Hg<sub>4</sub>Cd<sub>3</sub>S<sub>3</sub>Se<sub>4</sub> in R3m, same cell size and shape as Cd<sub>3</sub>Pb<sub>4</sub>S<sub>3</sub>Se<sub>4</sub> by r2SCAN (remark: doubtful: a control may not isolate what it is meant to, or may not be quite as described) => nearest-neighbor distance averaged over all atoms 2.629 Å, mean Hg-site bond distance (CN = 6) 3.001 Å
In<sub>2</sub>Sc<sub>2</sub>YN<sub>5</sub> in R3m, +2.25% strain along [0001], no Poisson relaxation by r2SCAN => nearest-neighbor distance averaged over all atoms 2.321 Å, smallest first-neighbour distance of scandium 2.284 Å, first-shell Sc bond distance (max.) 2.330 Å
SnGe<sub>3</sub>Se<sub>2</sub>Te<sub>2</sub> in R3m, -2.25% strain along [1-100], no Poisson relaxation by r2SCAN+rVV10 => nearest-neighbor distance averaged over all atoms 2.749 Å, smallest first-neighbour distance of germanium 2.653 Å, first-shell Ge bond distance (max.) 3.180 Å
tellurium(IV) oxide in Ima2, +4.5% shear deformation between [001] and [100] by r2SCAN => nearest-neighbor distance averaged over all atoms 1.882 Å, smallest first-neighbour distance of oxygen 1.858 Å, first-shell O bond distance (max.) 2.153 Å